Task: estimate the r²SCAN+rVV10 result for the reaction O-H* + Ru(C6H6)(chd) → O-Ru(C6H6)(chd·H)* (Ru(C6H6)(chd) = (benzene)(1,3-cyclohexadiene)ruthenium) at a full inhibitor layer of acetic acid (bound by AcOH + OH* → C2H3O2* + H2O; 3.4 per nm²) on amorphous SiO2 with 4.1×10¹⁴ OH/cm² (1.45 nm² supercell) (remark: a spectator ligand has slipped on or left its metal; one patch of a glass that a learned potential made; the slab has a lower form).
Answer: Bader charge of the reacting O atom at the transition state -1.43 e, Bader charge of the reacting H atom at the transition state 0.23 e, Bader charge of the reacting Ru atom at the transition state 0.66 e and Bader charge of the reacting C atom at the transition state -0.08 e